Simulation summary

r2SCAN meta-GGA gives TbRu2Si2 [No. 139] a bulk modulus of 161 GPa. r2SCAN meta-GGA gives HfTiRh2 [No. 63] a field gradient Vzz (Hf) of 5.12 ×10²¹ V/m², a field gradient's asymmetry (Hf) of 0.11, a quadrupole coupling size (Hf) of 418 MHz, a highest NQR line (Hf) of 89.4 MHz, a field gradient Vzz (Ti) of -0.82 ×10²¹ V/m² and a field gradient's asymmetry (Ti) of 0.22. As measured, Er3Al5O12 (Ia-3d) has a Debye temperature of 630 K. r2SCAN meta-GGA gives Er3Al5O12 [Ia-3d] a bulk over shear modulus of 1.66, a longitudinal sound speed of 7.35 km/s, a transverse sound speed of 4.25 km/s, a mean sound speed of 4.72 km/s, a Debye temperature of 639 K and a minimum lattice thermal conductivity of 1.8 W/(m K). r2SCAN meta-GGA predicts that Rh2Ga3 [No. 139] has a states at the Fermi level per eV per atom of its element (Rh 4d) of 0.96, a states at the Fermi level per eV per atom of its element (Ga 4s) of 0.065 and a states at the Fermi level per eV per atom of its element (Ga 4p) of 0.24. r2SCAN meta-GGA predicts that RbLa(NH2)4 [No. 15] has an electron density of states mass of 0.50 m_e, an effective density of conduction states at 300 K of 8.9e+18 per cm³, a distance to the next conduction band of 1.33 eV, a hole mass of 3.4 m_e, a hole density of states mass of 3.1 m_e and an effective density of valence states at 300 K of 1.4e+20 per cm³. r2SCAN meta-GGA gives Al3Cm3Si3O12N2 [No. 5] an electron density of states mass of 8.4 m_e, an effective density of conduction states at 300 K of 6.1e+20 per cm³, a distance to the next conduction band of its spin of 0.00 eV, a distance to the conduction bottom of the other spin of 0.06 eV, a hole mass of 3.3 m_e and a hole density of states mass of 2.1 m_e. r2SCAN meta-GGA predicts that PtZnAl [Cmcm] has a mean Bader charge (Pt) of -2.35 e, a mean Bader charge (Zn) of 0.37 e and a mean Bader charge (Al) of 1.97 e. r2SCAN meta-GGA predicts that Mg5MnS6 [No. 12] has a nearest neighbours (Mg–S) of 2.60 Å and a nearest neighbours (Mn–S) of 2.60 Å.